DFT results

compound  space group  case  theory  E_strain [meV atom⁻¹]  average in-plane stress (tensile positive) [GPa]
SnPb2S3  Immm  +4.5% biaxial strain in the (001) plane, other dimensions held  PBEsol  38.43  5.049
monoclinic ordered Ge1.5Si1.5N4  #9  +3% biaxial strain parallel to (010)  PET-OMAD-S+D3(BJ) (machine-learned potential)  23.61  10.89